Computed values

crystal & case & functional & remark & isotropic ¹⁷⁷Hf hyperfine coupling a [MHz] & axial ¹⁷⁷Hf hyperfine coupling b (A∥ = a + 2b) [MHz] \\
\hline
monoclinic HfO2 & complex formed by W incorporated on the Hf sublattice and Zr incorporated on the Hf sublattice, charge 0, spin 1, about C1 symmetry, nucleus: Hf with 7 O at 2.04 to 2.25 Å, 3.42 Å from the atom with the most spin & DD-PBE0 on HSE06 geometries & hardly checked against measurements for such a metal; the isotropic part lacks core polarization & 8.60 & 0.28 \\